First-principles data

When Al(CH3)Cl2 adsorbed on Al/Rh-terminated RhAl(110) is calculated with rev-vdW-DF2 (remark: some starts fell apart, so it may be short-lived), the longest Al-Cl bond length within the adsorbate is 2.52 Å.